Simulation summary

compound & space group & functional & result \\
\hline
C2 Lu2 Te1 & C2/m & r2SCAN+rVV10 & flat-surface solar absorptance 57 %; localised surface plasmon Q factor (−ε$_1$/ε$_2$) for 633 nm light 0.00; reflectance R at λ = 633 nm 36 % \\
Si1 Ta2 Te2 & R3m & r2SCAN+rVV10 & flat-surface solar absorptance 57 %; localised surface plasmon Q factor (−ε$_1$/ε$_2$) for 633 nm light 0.00; reflectance R at λ = 633 nm 43 %; visible light transmittance of a film 10 nm thick 43 %; reflectance difference between polarizations at 633 nm 15 points; median-to-maximum ratio of the plasma frequencies along the three principal axes 1 \\